Simulation summary

| Crystal | Space group | Method | Density of states within about 0.4 eV of the Fermi energy [states/eV per atom] |
|---|---|---|---|
| PtTe | R-3m | SG4 | 0.449 |